Q: What does PBE give for SrPbHfTiO6 (space group Pmmm) (remark: doubtful: it includes the strain energy of another functional's geometry)?
A: The energy of mixing from Sr2HfTiO6 and Pb2HfTiO6 in the P4/mmm structure is -1.186 meV/atom.